Calculated properties

The (111) surface of La3Mg (Pm-3m) (11.6 Å film) was studied in GGA-PBEsol, where its work function Φ equals 3.20 eV.

Within optB88-vdW, the (100) surface of TaTe4 (P4/mcc) (13.0 Å film) is found to have a work function Φ of 4.89 eV.

A (100) slab of monoclinic RuNiGe2 (P21, No. 4) (9.4 Å thick) was studied in GGA-PBEsol, where its work function Φ equals 4.47 eV.

Within BLYP, a (110) slab of monoclinic Nb6C5 (C2/m, No. 12) (4.5 Å thick) is found to have a work function Φ of 2.65 eV.